We ran r²SCAN ΔSCF on a Zn atom (neighbours O at 1.89, 2.00 and 2.02 Å; H at 1.65 Å; nearest metal Zn at 2.90 Å; 1.65 Å from the defect) at an O vacancy holding one H (charge +1; as H on metal; the missing O was bonded to 1 In, 1 Ga and 2 Zn; nearest metals Zn at 1.9 Å, Zn at 2.0 Å, Ga at 2.4 Å, In at 2.4 Å and Zn at 2.9 Å) in a-InGaZnO (In:Ga:Zn = 1:3:6) (remark: not checked against measurements; a learned potential made the glass; without the cell's charged background, about 0.2 eV higher per unit of positive charge) and found that its Zn 2p core-level binding energy shift relative to the Zn average in the defect-free film is 0.53 eV.
When a Zn atom (with a share of the trapped electrons; neighbours O at 1.98, 2.01 and 2.10 Å; nearest metal Ga at 2.50 Å; 1.64 Å from the defect) at an O vacancy with one H 2.2 Å away (charge -1; as H on metal; the missing O was bonded to 1 Ga and 2 Zn; the metals nearest to the vacant site are Zn at 1.6 Å, Ga at 1.7 Å, Zn at 1.7 Å, Zn at 2.7 Å and Zn at 3.3 Å) in amorphous InGaZnO4 is calculated with LAK ΔSCF on r²SCAN geometries (remark: not checked against measurements; a learned potential made the glass; it may ionize in a larger cell; metals trap two of the electrons, and in HSE06 such forms are almost never as stable as charge +1; without the cell's charged background, about 0.2 eV higher per unit of positive charge), the Zn 2p core-level binding energy shift relative to the Zn average in the defect-free film is 0.08 eV.
When a Zn atom (neighbours O at 1.92, 1.97, 2.00 and 2.21 Å; nearest metal Zn at 2.91 Å; 2.33 Å from the defect) at interstitial H (charge +1; as a hydroxyl; nearest metals Zn at 2.3 Å, Zn at 2.4 Å, Ga at 2.8 Å, Zn at 3.1 Å and Ga at 3.2 Å) in a-InGaZnO (In:Ga:Zn = 1:1:2) is calculated with r²SCAN ΔSCF (remark: not checked against measurements; a learned potential made the glass; without the cell's charged background, about 0.2 eV higher per unit of positive charge), the Zn 2p core-level binding energy shift relative to the Zn average in the defect-free film is 0.54 eV.
When a Zn atom (with a share of the trapped electrons; neighbours O at 1.95, 2.01 and 2.05 Å; nearest metal In at 2.56 Å; 4.64 Å from the defect) at interstitial H (charge -1; as a hydroxyl; nearest metals Zn at 2.5 Å, Zn at 2.7 Å, In at 2.8 Å, Zn at 2.8 Å and In at 3.1 Å) in amorphous In-Zn oxide (In:Zn = 1:2) is calculated with HSE06 ΔSCF on r²SCAN geometries (remark: not checked against measurements; a learned potential made the glass; it may ionize in a larger cell; metals trap two of the electrons, and in HSE06 such forms are almost never as stable as charge +1; includes a lasting rearrangement of the glass; without the cell's charged background, about 0.2 eV higher per unit of positive charge), the Zn 2p core-level binding energy shift relative to the Zn average in the defect-free film is 0.02 eV.
We ran HSE06 ΔSCF on r²SCAN geometries on Sn on the Zn site in cubic zinc sulfide (charge 0, atom: Zn with 4 S at 2.33 to 2.34 Å, 4.1 Å from the defect) (remark: such values missed their lab check, which had only other elements) and found that its E_B(Zn 2p) − E_B(Zn 2p, perfect crystal) is 0.05 eV.
When a Zn atom (with a share of the trapped electrons; neighbours O at 2.01 and 2.04 Å; H at 1.77 Å; nearest metal Ga at 2.41 Å; 1.25 Å from the defect) at an O vacancy with one H 2.3 Å away (charge -1; as H on metal; the missing O was bonded to 1 Ga and 3 Zn; the metals nearest to the vacant site are Zn at 1.3 Å, Ga at 1.5 Å, Zn at 2.0 Å, Zn at 2.4 Å and Zn at 3.5 Å) in amorphous GaZnO_x (Ga/Zn = 1/5) is calculated with HSE06 ΔSCF on r²SCAN geometries (remark: not checked against measurements; a learned potential made the glass; metals trap two of the electrons, and in HSE06 such forms are almost never as stable as charge +1; without the cell's charged background, about 0.2 eV higher per unit of positive charge), the Zn 2p core-level binding energy shift relative to the Zn average in the defect-free film is 0.17 eV.
When a Zn atom (neighbours O at 1.98, 2.00 and 2.02 Å; H at 1.65 Å; nearest metal Ga at 2.94 Å; 1.65 Å from the defect) at an O vacancy holding one H (charge +1; as H on metal; the missing O was bonded to 1 Ga and 3 Zn; nearest metals Zn at 2.0 Å, Zn at 2.2 Å, Ga at 2.3 Å, Zn at 2.7 Å and Zn at 3.3 Å) in amorphous In-Ga-Zn oxide (In:Ga:Zn = 2:1:2) is calculated with r²SCAN ΔSCF (remark: not checked against measurements; a learned potential made the glass; without the cell's charged background, about 0.2 eV higher per unit of positive charge), the Zn 2p core-level binding energy shift relative to the Zn average in the defect-free film is 0.13 eV.
When a Zn atom (neighbours O at 1.87, 1.89 and 1.90 Å; nearest metal Zn at 2.78 Å; 2.33 Å from the defect) at an O vacancy (charge +2; the missing O was bonded to 1 In, 1 Ga and 2 Zn; nearest metals Ga at 1.9 Å, Zn at 2.3 Å, Zn at 2.3 Å, In at 2.8 Å and Zn at 3.4 Å) in a-InGaZnO (In:Ga:Zn = 1:3:2) is calculated with r²SCAN ΔSCF (remark: not checked against measurements; a learned potential made the glass; without the cell's charged background, about 0.2 eV higher per unit of positive charge), the Zn 2p core-level binding energy shift relative to the Zn average in the defect-free film is 0.66 eV.
We ran r²SCAN ΔSCF on a Zn atom (with a share of the trapped electrons; neighbours O at 1.91 and 1.97 Å; nearest metal Ga at 2.41 Å; 2.61 Å from the defect) at interstitial H (charge -1; as a hydroxyl; nearest metals Zn at 2.4 Å, Ga at 2.5 Å, Ga at 2.6 Å, Zn at 2.6 Å and Ga at 2.9 Å) in amorphous GaZnO_x (Ga/Zn = 1/1) (remark: not checked against measurements; a learned potential made the glass; metals trap two of the electrons; without the cell's charged background, about 0.2 eV higher per unit of positive charge) and found that its Zn 2p core-level binding energy shift relative to the Zn average in the defect-free film is 0.10 eV.
We ran LAK ΔSCF on r²SCAN geometries on a Zn atom (neighbours O at 1.90, 1.92, 1.95 and 2.33 Å; nearest metal Zn at 2.81 Å; 2.64 Å from the defect) at an O vacancy (charge +2; the missing O was bonded to 2 In and 2 Zn; nearest metals In at 2.4 Å, In at 2.5 Å, Zn at 2.6 Å, Zn at 2.6 Å and Zn at 3.4 Å) in amorphous InZnO_x (In/Zn = 1/5) (remark: not checked against measurements; a learned potential made the glass; without the cell's charged background, about 0.2 eV higher per unit of positive charge) and found that its Zn 2p core-level binding energy shift relative to the Zn average in the defect-free film is 0.41 eV.
We ran r²SCAN ΔSCF on a Zn atom (neighbours O at 1.96 and 1.97 Å; H at 1.64 Å; nearest metal Zn at 2.73 Å; 1.47 Å from the defect) at an O vacancy with one H 2.3 Å away (charge -1; as H on metal; the missing O was bonded to 1 In and 2 Zn; the metals nearest to the vacant site are Zn at 1.5 Å, Zn at 1.6 Å, In at 1.8 Å, In at 3.0 Å and In at 3.7 Å) in amorphous InZnO_x (In/Zn = 5/1) (remark: not checked against measurements; a learned potential made the glass; it may ionize in a larger cell; metals trap two of the electrons, and in HSE06 such forms are almost never as stable as charge +1; without the cell's charged background, about 0.2 eV higher per unit of positive charge) and found that its Zn 2p core-level binding energy shift relative to the Zn average in the defect-free film is 0.08 eV.
We ran LAK ΔSCF on r²SCAN geometries on a Zn atom (neighbours O at 1.91, 1.97, 1.98 and 2.04 Å; nearest metal Zn at 2.77 Å; 3.56 Å from the defect) at interstitial H (charge +1; as a hydroxyl; nearest metals Ga at 2.5 Å, Zn at 2.6 Å, Zn at 2.7 Å, Ga at 2.8 Å and Zn at 3.0 Å) in amorphous GaZnO_x (Ga/Zn = 1/2) (remark: not checked against measurements; a learned potential made the glass; includes a lasting rearrangement of the glass; without the cell's charged background, about 0.2 eV higher per unit of positive charge) and found that its Zn 2p core-level binding energy shift relative to the Zn average in the defect-free film is -0.20 eV.
We ran r²SCAN ΔSCF on the nearest metal to an H on metal at an O vacancy holding two H (charge 0) in a-InGaZnO (In:Ga:Zn = 1:1:4) (remark: not checked against measurements; a learned potential made the glass; some sites include a lasting rearrangement of the glass) and found that its XPS binding-energy shift of Zn 2p from the zinc average in the defect-free film (highest value among 7 sites where the probed atom is Zn) is 0.48 eV and its 1σ scatter in ΔE_B(Zn 2p) over 7 sites where the atom is Zn is 0.24 eV.
When a Zn atom (bonded to 3 O at 1.92 to 2.22 Å and 1 Ga at 2.45 Å; 1.6 Å from the defect's centre; 0.7 Å into the amorphous InGaZnO4 from the interface) at an O vacancy (charge 0; 0.2 Å into the amorphous InGaZnO4 from the interface) in a stack of amorphous Al2O3 on amorphous InGaZnO4 is calculated with HSE06 ΔSCF (remark: atoms' shifts narrowly missed their lab check; one small model of the interface), the zinc 2p binding energy minus its average over the interior of the amorphous InGaZnO4 lacking the defect is -0.44 eV.
When a Zn atom (neighbours O at 1.96, 2.03, 2.03 and 2.09 Å; nearest metal Zn at 2.71 Å; 3.99 Å from the defect) at an O vacancy (charge +2; the missing O was bonded to 1 In and 2 Ga; nearest metals In at 2.0 Å, Ga at 2.3 Å, Ga at 2.5 Å, Ga at 3.5 Å and Ga at 3.7 Å) in a-InGaZnO (In:Ga:Zn = 2:3:1) is calculated with LAK ΔSCF on r²SCAN geometries (remark: not checked against measurements; a learned potential made the glass; includes a lasting rearrangement of the glass; without the cell's charged background, about 0.2 eV higher per unit of positive charge), the Zn 2p core-level binding energy shift relative to the Zn average in the defect-free film is 0.94 eV.
When a Zn atom (with a share of the trapped electrons; neighbours O at 2.01, 2.02 and 2.04 Å; nearest metal Zn at 2.45 Å; 3.51 Å from the defect) at interstitial H (charge -1; as a hydroxyl; nearest metals Zn at 2.5 Å, Zn at 2.6 Å, Zn at 2.7 Å, Zn at 2.7 Å and Zn at 2.8 Å) in amorphous In-Zn oxide (In:Zn = 1:3) is calculated with HSE06 ΔSCF on r²SCAN geometries (remark: not checked against measurements; a learned potential made the glass; it may ionize in a larger cell; metals trap two of the electrons, and in HSE06 such forms are almost never as stable as charge +1; includes a lasting rearrangement of the glass; without the cell's charged background, about 0.2 eV higher per unit of positive charge), the Zn 2p core-level binding energy shift relative to the Zn average in the defect-free film is 0.16 eV.
When a Zn atom (bonded to 4 O at 1.87 to 2.01 Å; 2.2 Å from the defect's centre; 2.6 Å into the amorphous In3GaZn2O8 from the interface) at an O vacancy (charge +2; 1.1 Å into the amorphous In3GaZn2O8 from the interface) in a stack of a-Al2O3/a-In3GaZn2O8 stack is calculated with PBEsol ΔSCF on HSE06 geometries (remark: atoms' shifts narrowly missed their lab check; one small model of the interface; includes a wider rearrangement of the stack), the zinc 2p binding energy minus its average over the interior of the amorphous In3GaZn2O8 lacking the defect is 0.69 eV, the initial-state Zn 2p CLS vs. the mean line of the defect-free a-In3GaZn2O8 interior is 0.59 eV and the Zn 2p final-state shift, referenced to the mean peak position in the interior of the pristine amorphous In3GaZn2O8 is 0.10 eV.
When a Zn atom (with a share of the trapped electrons; neighbours O at 1.96, 1.98 and 2.07 Å; nearest metal In at 2.62 Å; 3.88 Å from the defect) at interstitial H (charge -1; as a hydroxyl; nearest metals Zn at 2.5 Å, In at 2.6 Å, In at 2.6 Å, Zn at 2.7 Å and In at 2.9 Å) in amorphous InZnO_x (In/Zn = 2/1) is calculated with HSE06 ΔSCF on r²SCAN geometries (remark: not checked against measurements; a learned potential made the glass; it may ionize in a larger cell; metals trap two of the electrons, and in HSE06 such forms are almost never as stable as charge +1; includes a lasting rearrangement of the glass; without the cell's charged background, about 0.2 eV higher per unit of positive charge), the Zn 2p core-level binding energy shift relative to the Zn average in the defect-free film is -0.24 eV.
We ran r²SCAN ΔSCF on a Zn atom (neighbours O at 1.92, 1.99 and 2.00 Å; H at 1.58 Å; nearest metal In at 3.02 Å; 1.58 Å from the defect) at an O vacancy with one H 3.7 Å away (charge -1; as H on metal; the missing O was bonded to 1 In, 1 Ga and 2 Zn; the metals nearest to the vacant site are Zn at 1.6 Å, In at 2.0 Å, In at 2.2 Å, Zn at 2.3 Å and Ga at 3.0 Å) in a-InGaZnO (In:Ga:Zn = 4:2:3) (remark: not checked against measurements; a learned potential made the glass; it may ionize in a larger cell; metals trap two of the electrons, and in HSE06 such forms are almost never as stable as charge +1; without the cell's charged background, about 0.2 eV higher per unit of positive charge) and found that its Zn 2p core-level binding energy shift relative to the Zn average in the defect-free film is -0.08 eV.
When a Zn atom (neighbours O at 1.99, 1.99, 2.01 and 2.08 Å; nearest metal Ga at 2.80 Å; 2.92 Å from the defect) at interstitial H (charge +1; as a hydroxyl; nearest metals Ga at 2.5 Å, Ga at 2.5 Å, Zn at 2.9 Å, In at 3.0 Å and In at 4.0 Å) in amorphous In-Ga-Zn oxide (In:Ga:Zn = 1:2:1) is calculated with LAK ΔSCF on r²SCAN geometries (remark: not checked against measurements; a learned potential made the glass; includes a lasting rearrangement of the glass; without the cell's charged background, about 0.2 eV higher per unit of positive charge), the Zn 2p core-level binding energy shift relative to the Zn average in the defect-free film is 0.29 eV.